compound, case, theory, remark, "log k (base 10, k in s⁻¹) for the surface reaction from the adsorbed state at 250 °C"
amorphous Al2O3 surface bearing 7.2 OH groups per nm², "reaction O-[C3H9Si]* + Hf(NMe2)4 → O-Hf(NMe2)3* + [C3H9Si]NMe2 (Hf(NMe2)4 = tetrakis(dimethylamido)hafnium) at a full inhibitor layer of (dimethylamino)trimethylsilane (bound by SiMe3(NMe2) + H* → SiC3H9* + C2H7N; 2.7 per nm²), less one molecule per cell,, 1.11 nm² cell, gas at 10 Pa", transition-state theory on HSE06-D3(BJ)//r2SCAN+rVV10, not checked against measurements; one patch of a glass that a learned potential made; the slab has a lower form; with estimated vibrations, -4.0
bare Ru(0001), "reaction Ru(dmbd)(CO)3 → C9H9O3Ru* + H* (by C-H scission; Ru(dmbd)(CO)3 = tricarbonyl(2,3-dimethylbutadiene)ruthenium) at a full inhibitor layer of ethanol (bound by EtOH → C2H5O* + ½ H2; 5.7 per nm²), 1.57 nm² cell, gas at 10 Pa", transition-state theory on optB88-vdW//r2SCAN+rVV10, "not checked against measurements; an unconfirmed saddle; the inhibitors move aside, over an unknown barrier; with estimated vibrations", -6.8